Calculations on a single Pd adatom on W(110) with r2SCAN+rVV10 yield a shortest distance to an W atom at the transition state of the lowest-barrier hop of 2.50 Å, a z_TS − z_top(clean) for the lowest-barrier hop of 2.05 Å, a Bader partial charge at the lowest-barrier hop's transition state of -0.47 e and a magnitude of the adatom's Hirshfeld spin moment at the transition state of the lowest-barrier hop of 0.00 μ_B.